At the r²SCAN+rVV10 level, Pr2TeSe2 (I-42d) shows a ΔH_f of -2.01 eV/atom.

According to r²SCAN, Lu2HfS5 (Cmcm) has a cell volume per atom of 25.6 Å³ per atom.

According to r²SCAN, H3P7O9 (P1) (without spin polarization) has a ΔH_f of -1.44 eV/atom.

At the r²SCAN (on a learned potential's structures, which DFT didn't relax again where its forces were small, with any size correction from that potential's own relaxations) level, Mg3TeO6 (Ia-3) (ion: O, by: vacancy, directions: 1) shows an O vacancy migration barrier along the lowest-energy path of 1.36 eV.